DFT results

compound; symmetry; method; result
MnO8S2Tl; P-1; r2SCAN+U; average spin moment per Mn atom including induced moments 4 Bohr magnetons
Na2ScMoO4; P2/m; DFT-r2SCAN; average spin moment per Mo atom including induced moments 2.78 Bohr magnetons
AlO4W; P21/c; r2SCAN+U; average spin moment per W atom including induced moments 1 Bohr magnetons
pyrochlore Mn2O7Sc2; -; r2SCAN+U; average spin moment per Mn atom including induced moments 3 Bohr magnetons
InO6TaV; C2/c; r2SCAN+U; average spin moment per V atom including induced moments 1 Bohr magnetons
BaFe2Nb4O14; P-1; r2SCAN+U; average spin moment per Fe atom including induced moments 5 Bohr magnetons
MnO6SnSr2; P4/mmm; r2SCAN+U; average spin moment per Mn atom including induced moments 3 Bohr magnetons
Ba3O9Pt2Sr; P-3m1; DFT-r2SCAN; average spin moment per Pt atom including induced moments 1 Bohr magnetons